Calculated properties

- Al₂GaInSb₃As (Cm, monoclinic): PET-OMat-S (machine-learned potential) lowest optical phonon at the zone centre (negative if imaginary) 55.84 cm⁻¹